First-principles data

Compound & Space group & Functional & Remark & top zone-centre optical mode [cm-1] \\
\hline
VIr₂Ni₂ & C2/m & hybrid DFT (HSE06) & without LO-TO splitting & 240 \\
Ca₃SeC₃ & Cmmm & PBEsol+D4 & without LO-TO splitting & 1684 \\